Simulation summary

* orthorhombic calcium cobalt silicide (CaCo₂Si₃) (space group Cmcm, orthorhombic): DFT-r2SCAN ρ_calc 4.73 g/cc, E_compound − E_competing phases 9 meV per atom, cohesive energy (E_coh) 4.76 eV per atom, DOS at the Fermi level 0.31 per eV per atom
* monoclinic rubidium lead telluride (Rb₂Pb₂Te₃) (space group C2/c, monoclinic): r2SCAN+rVV10 ρ_calc 5.65 g/cc, E_compound − E_competing phases 6 meV per atom, cohesive energy (E_coh) 2.98 eV per atom
* orthorhombic thorium titanium oxide (Th₂TiO₆) (space group P2₁2₁2₁, orthorhombic): r2SCAN+U ρ_calc 8.05 g/cc, E_compound − E_competing phases 75 meV per atom
* cubic Mg-Pd-Ga compound Mg₄PdGa (space group F4̄3m, cubic): DFT-r2SCAN ρ_calc 3.95 g/cc, E_compound − E_competing phases 17 meV per atom, cohesive energy (E_coh) 2.64 eV per atom, DOS at the Fermi level 0.30 per eV per atom
* orthorhombic rubidium magnesium oxide (Rb₂MgO₂) (space group Ibam, orthorhombic): r2SCAN+rVV10 ρ_calc 4.06 g/cc, E_compound − E_competing phases 10 meV per atom, cohesive energy (E_coh) 3.72 eV per atom
* BaPb2O2Te (space group P21/m): r2SCAN+rVV10 ρ_calc 7.51 g/cc, E_compound − E_competing phases -17 meV per atom, cohesive energy (E_coh) 4.39 eV per atom
* orthorhombic zirconium copper germanide (Zr₂CuGe₄) (space group Cmcm, orthorhombic): r2SCAN+rVV10 ρ_calc 7.46 g/cc, E_compound − E_competing phases -6 meV per atom, cohesive energy (E_coh) 5.21 eV per atom, DOS at the Fermi level 0.27 per eV per atom
* Mg3MnO4 (space group I4/mmm): r2SCAN+U ρ_calc 4.06 g/cc, E_compound − E_competing phases 24 meV per atom
* cubic Th-Pb compound Th₃Pb (space group Pm3̄m, cubic): DFT-r2SCAN ρ_calc 12.16 g/cc, cohesive energy (E_coh) 5.39 eV per atom, DOS at the Fermi level 1.25 per eV per atom
* InAlSb2 (space group I-42d): r2SCAN+rVV10 ρ_calc 5.05 g/cc, E_compound − E_competing phases -2 meV per atom, cohesive energy (E_coh) 3.22 eV per atom
* trigonal Zn₂Ga(BC₄N₄)₃(CN)₄ (space group P3m1, trigonal): r2SCAN+rVV10 ρ_calc 1.78 g/cc, cohesive energy (E_coh) 5.68 eV per atom
* Ag16Cd8PdSi7O32 (space group P1): DFT-r2SCAN ρ_calc 6.64 g/cc, E_compound − E_competing phases 94 meV per atom, cohesive energy (E_coh) 4.17 eV per atom